Simulation summary

crystal & space group & case & theory & result & experiment \\
\hline
α-aluminium fluoride & R-3c & - & HSE06 & calculated Eg^dir 10.52 eV & band gap 11.0 eV (approximate value) \\
NaNiO2 (sodium nickelate) & P3_121 & - & HSE06 & calculated Eg^dir 2.95 eV; ρ 3.69 g cm⁻³; formation energy with respect to competing phases 153 meV/atom & NaNiO2 (monoclinic low-temperature form, C2/m): density 4.72 g/cm³ \\
BaTcO3 & P6_3/mmc & - & HSE06 & calculated Eg^dir 3.12 eV; ρ 6.80 g cm⁻³ & - \\
Ca2AlVO6 & Cc & - & HSE06 & calculated Eg^dir 2.74 eV & - \\
Y2ZrTe5 & C2/m & - & r²SCAN+rVV10 & calculated Eg^dir 0.64 eV & - \\
ZrSi2O6 & C2/c & - & HSE06 & calculated Eg^dir 6.88 eV; calculated Eg^SOC 6.79 eV & - \\
SrHgSb2O7 & Imma & - & HSE06 & calculated Eg^dir 2.31 eV; ρ 7.43 g cm⁻³; formation energy with respect to competing phases 26 meV/atom & - \\
SrGeRuO5 & C2/c & - & HSE06 & calculated Eg^dir 2.00 eV & - \\
V6Si4O13F2 & P-1 & - & HSE06 & calculated Eg^dir 3.65 eV & - \\
TiO(CO3) & P2_12_12_1 & - & r²SCAN+rVV10 & calculated Eg^dir 2.57 eV & - \\
BPO4 & Pc & - & r²SCAN0 & calculated Eg^dir 10.67 eV; ρ 2.85 g cm⁻³; formation energy with respect to competing phases 7 meV/atom & BPO4 (high-cristobalite type, I-4): density 2.76 g/cm³ (flotation) \\
LiVF3 & P6_322 & - & HSE06 & calculated Eg^dir 4.81 eV & - \\
MgSc2SiO6 & Pbcm & no spin & r²SCAN+U & calculated Eg^dir 2.65 eV & - \\
ZnMo3O7 & R3 & - & HSE06 & calculated Eg^dir 1.89 eV & - \\
ordered InTe0.5S2.5 & P-1 & - & HSE06+D3 & calculated Eg^dir 2.12 eV; ρ 4.69 g cm⁻³ & - \\
LiGaTe2 (lithium gallium telluride) & Pna2_1 & - & r²SCANh & calculated Eg^dir 2.73 eV; calculated Eg^SOC 2.20 eV; ρ 4.59 g cm⁻³; formation energy with respect to competing phases -29 meV/atom & LiGaTe2 (chalcopyrite, I-42d): band gap 2.31 eV, band gap 2.41 eV (single crystal, 298 K) \\
LaGaWO6 & P2_1/c & - & r2SCAN & calculated Eg^dir 3.61 eV & - \\
MnGaAlTe3Se & P1 & - & HSE06 & calculated Eg^dir 2.38 eV & - \\
CoGaO3 & R3c & no spin & r²SCAN+U & calculated Eg^dir 2.19 eV & - \\
CoHfSnO6 & P2_12_12_1 & - & r²SCAN+U+rVV10 & calculated Eg^dir 1.66 eV & - \\
Fe4AlGeO8 & P2_13 & - & HSE06 & calculated Eg^dir 1.75 eV & - \\
(CH3F)2(Cl2) & C2/m & - & HSE06 & calculated Eg^dir 4.66 eV & - \\
ordered Hg0.4Zn0.6Te & I-42d & - & r²SCAN+rVV10 & calculated Eg^dir 0.82 eV & - \\
C12N & R-3 & - & HSE06 & calculated Eg^dir 0.84 eV & - \\